Calculated properties

Formula, Symmetry, Case, Functional, Remark, Result
Mg₂OSe, Pmmn, V_Se, r²SCAN with HSE06 band edges, -, (+/2+) double donor level above the valence band 1.72 eV; (+/2+) double donor level below the conduction band 1.85 eV; (0/+) donor level above the valence band 2.31 eV; (0/+) donor level below the conduction band 1.26 eV; (−/0) acceptor level above the valence band 3.56 eV; (−/0) acceptor level below the conduction band 0.02 eV
Ba2SrWO6, R-3, Sr on Ba's site, DD-RSH-CAM, -, (0/2+) transition level above the valence band 1.99 eV; (0/2+) transition level below the conduction band 3.76 eV
beta-SiC, -, (B_C–B_C) defect complex, HSE06 hybrid DFT, -, (0/+) donor level above the valence band 0.10 eV; (0/+) donor level below the conduction band 2.13 eV; (−/0) acceptor level above the valence band 1.17 eV; (−/0) acceptor level below the conduction band 1.06 eV; (2−/−) double acceptor level above the valence band 1.68 eV; (2−/−) double acceptor level below the conduction band 0.55 eV
Mg₃MoN₄, Pmn2₁, V_Mo, r²SCAN with HSE06 band edges, further charges may be stable, (−/0) acceptor level above the valence band 3.29 eV; (−/0) acceptor level below the conduction band 0.96 eV; (2−/−) double acceptor level above the valence band 3.76 eV; (2−/−) double acceptor level below the conduction band 0.50 eV